Relaxed structures from a DFT study of an ordered monolayer of the phosphonic acid C11H23O3P (R-PO(OH)2 → RPO3H* + ½ H2, R = undec-10-enyl) on bare TiN(100)

They can include metastable forms, forms that only their symmetry keeps from distorting, and reference structures, such as a clean host or a free molecule. Many lattices were held, and may come from another functional. Learned potentials proposed many of the starting structures, and made any amorphous part.

A slab (22 C, 44 H, 28 N, 6 O, 2 P and 28 Ti atoms), relaxed in rev-vdW-DF2 with the first 28 atoms held:
130
Lattice="-5.7992 7.4561 0 -5.7992 -3.3138 0 0 0 42" pbc="T T F"
Ti -6.214 -1.243 1
N -4.142 -0.829 1
Ti -2.071 -0.414 1
N 0 0 1
N -6.628 0.828 1
Ti -4.557 1.243 1
N -2.485 1.657 1
N -9.113 2.485 1
Ti -7.042 2.9 1
N -4.971 3.314 1
Ti -2.9 3.728 1
Ti -9.527 4.556 1
N -7.456 4.971 1
Ti -5.385 5.385 1
N -6.214 -1.243 3.112
Ti -4.142 -0.829 3.112
N -2.071 -0.414 3.112
Ti 0 0 3.112
Ti -6.628 0.828 3.112
N -4.557 1.243 3.112
Ti -2.485 1.657 3.112
Ti -9.113 2.485 3.112
N -7.042 2.9 3.112
Ti -4.971 3.314 3.112
N -2.9 3.728 3.112
N -9.527 4.557 3.112
Ti -7.456 4.971 3.112
N -5.385 5.385 3.112
Ti -6.195 -1.251 5.232
Ti -2.06 -0.435 5.235
Ti -8.691 0.417 5.235
Ti -4.583 1.227 5.204
N -2.484 1.651 5.229
N -9.117 2.489 5.247
Ti -7.035 2.913 5.231
N -4.967 3.316 5.246
Ti -9.527 4.571 5.243
Ti -5.404 5.395 5.227
N -5.794 -3.312 5.269
N -4.135 -0.827 5.269
N -6.637 0.827 5.251
N -7.459 4.968 5.269
N -4.56 1.251 7.236
Ti -2.464 1.656 7.205
Ti -9.11 2.487 7.238
N -2.08 -0.398 7.32
Ti -6.664 0.823 7.347
N -7.045 2.898 7.344
Ti -4.965 3.292 7.279
N -5.358 5.371 7.317
Ti -5.791 -3.305 7.414
N -6.218 -1.244 7.358
Ti -4.15 -0.8 7.351
N -2.908 3.718 7.396
N -9.523 4.559 7.374
Ti -7.449 4.963 7.409
O -7.246 5.051 9.436
O -5.922 7.279 9.429
O -6.513 0.884 9.488
O -4.092 -0.027 9.561
O -4.672 2.579 9.63
H -3.738 2.806 9.833
P -5.112 1.018 10.043
P -6.661 6.213 10.251
H -2.858 -0.412 10.506
H -9.503 3.34 10.961
O -2.04 -0.584 11.089
H -5.151 4.633 11.161
H -2.922 1.655 11.495
C -5.528 5.607 11.52
C -5.006 1.072 11.846
C -10.16 3.235 11.843
H -10.536 4.253 12.056
H -5.055 0.025 12.191
H -5.891 1.597 12.242
C -3.683 1.742 12.293
H -3.856 2.823 12.438
H -7.421 3.422 12.428
H -6.129 5.405 12.422
H -6.857 -1.757 12.843
H -9.104 1.652 12.87
C -9.363 2.716 13.04
C -8.075 3.485 13.319
H -2.978 0.044 13.414
C -3.047 1.139 13.546
H -8.301 4.562 13.451
C -1.643 1.7 13.773
H -7.499 -0.519 13.936
H -10.006 2.73 13.942
H -5.345 3.537 13.968
H -4.697 -1.81 14.239
H -3.685 1.319 14.431
H -7.161 1.864 14.422
C -7.343 2.951 14.551
H -0.811 -0.036 14.756
C -6.014 3.642 14.842
C -0.897 1.053 14.939
H -6.182 4.732 14.96
C -5.303 -1.671 15.156
H -5.389 -0.574 15.295
H -8.004 3.034 15.435
H -3.304 3.607 15.453
H -8.371 5.709 15.693
H -1.488 1.159 15.87
H -5.184 2.002 15.979
C -5.312 3.098 16.085
H -10.244 4.093 16.199
C -3.952 3.743 16.34
C -4.567 -2.272 16.353
H -4.075 4.837 16.461
C -3.198 -1.64 16.601
H -3.316 -0.552 16.763
H -6.961 0.335 16.994
H -5.961 3.239 16.968
H -6.228 5.749 17.126
H -5.194 -2.161 17.259
H -3.131 2.088 17.459
C -3.243 3.184 17.582
H -8.171 4.111 17.638
C -7.696 0.491 17.797
C -8.26 5.205 17.801
C -6.894 5.789 18
H -3.876 3.344 18.474
H -8.86 5.336 18.72
C -7.358 1.238 18.851
H -6.367 1.688 18.946
C -6.446 6.36 19.121
H -5.438 6.775 19.188
H -8.066 1.421 19.664
H -7.076 6.436 20.013

A slab (22 C, 44 H, 28 N, 6 O, 2 P and 28 Ti atoms), relaxed in rev-vdW-DF2 with the first 28 atoms held:
130
Lattice="-5.7992 7.4561 0 -5.7992 -3.3138 0 0 0 42" pbc="T T F"
Ti -6.214 -1.243 1
N -4.142 -0.829 1
Ti -2.071 -0.414 1
N 0 0 1
N -6.628 0.828 1
Ti -4.557 1.243 1
N -2.485 1.657 1
N -9.113 2.485 1
Ti -7.042 2.9 1
N -4.971 3.314 1
Ti -2.9 3.728 1
Ti -9.527 4.556 1
N -7.456 4.971 1
Ti -5.385 5.385 1
N -6.214 -1.243 3.112
Ti -4.142 -0.829 3.112
N -2.071 -0.414 3.112
Ti 0 0 3.112
Ti -6.628 0.828 3.112
N -4.557 1.243 3.112
Ti -2.485 1.657 3.112
Ti -9.113 2.485 3.112
N -7.042 2.9 3.112
Ti -4.971 3.314 3.112
N -2.9 3.728 3.112
N -9.527 4.557 3.112
Ti -7.456 4.971 3.112
N -5.385 5.385 3.112
Ti -6.197 -1.236 5.244
Ti -2.071 -0.407 5.234
Ti -4.574 1.233 5.24
N -9.108 2.489 5.239
Ti -7.018 2.887 5.219
N -4.964 3.313 5.25
Ti -2.898 3.721 5.23
Ti -9.553 4.569 5.22
N -7.462 4.968 5.24
Ti -5.386 5.387 5.211
N -4.139 -0.825 5.263
N -0.007 0.001 5.26
N -6.631 0.824 5.268
N -2.485 1.657 5.253
Ti -2.487 1.656 7.248
Ti -9.117 2.484 7.224
Ti -7.452 4.972 7.225
N -6.23 -1.235 7.347
N -4.542 1.235 7.337
N -7.064 2.915 7.317
N -9.508 4.537 7.32
N -5.385 5.387 7.336
Ti -4.142 -0.858 7.373
N -2.075 -0.419 7.362
N -8.693 0.42 7.357
Ti -6.627 0.854 7.383
Ti -4.964 3.337 7.367
Ti -5.808 7.436 7.392
O -5.693 -3.235 9.431
O -5.076 3.26 9.362
O -4.23 -1.105 9.504
O -6.492 1.101 9.547
H -4.099 0.31 10.173
P -5.456 2.048 10.213
P -5.206 -2.051 10.262
H -6.568 -0.324 10.322
O -4.156 1.234 10.606
O -6.419 -1.198 10.824
H -9.441 4.022 11.351
H -6.977 3.324 11.454
H -4.364 4.111 11.545
C -6.068 2.768 11.743
C -10.184 4.75 11.726
H -3.066 -1.008 11.986
H -10.939 4.167 12.287
C -4.999 3.707 12.352
H -6.374 1.981 12.45
C -3.713 -1.65 12.61
H -7.994 0.45 12.818
H -5.5 4.584 12.798
H -4.482 -0.984 13.044
H -3.851 2.012 13.065
H -7.934 4.488 13.257
C -4.126 3.026 13.409
C -8.649 0.496 13.709
C -8.66 5.185 13.718
H -1.648 -0.485 13.852
H -8.894 1.567 13.862
H -4.713 2.898 14.339
H -5.892 0.593 14.39
H -9.291 4.566 14.385
C -7.893 6.225 14.541
H -6.087 5.065 14.718
H -1.876 2.213 14.802
C -7.898 -0.023 14.935
H -2.797 -0.669 15.185
C -6.604 0.735 15.226
H -6.822 1.822 15.255
C -6.779 5.609 15.389
H -11.518 4.175 15.563
H -2.763 3.359 15.819
H -9.855 2.362 15.921
H -3.971 1.107 16.089
H -7.202 4.841 16.063
C -5.972 6.62 16.205
H -5.642 -0.743 16.486
C -5.94 0.324 16.54
C -4.683 6.021 16.767
C -4.724 1.176 16.895
H -5.022 2.242 16.947
H -0.794 -0.433 17.029
H -7.756 2.815 17.134
H -9.484 4.608 17.068
H -6.683 0.393 17.357
H -4.92 5.114 17.357
C -9.667 3.67 17.629
H -2.026 1.487 17.826
C -8.321 3.063 18.055
H -3.808 -0.294 18.189
C -4.079 0.781 18.233
C -2.856 1.592 18.537
H -10.246 3.958 18.527
H -7.325 4.986 18.518
H -8.492 2.106 18.58
C -7.493 3.972 18.911
H -4.817 0.891 19.048
C -2.723 2.435 19.564
H -7.604 -0.305 19.717
C -6.959 3.642 20.09
H -3.528 2.581 20.29
H -7.109 2.648 20.522
H -6.358 4.349 20.666
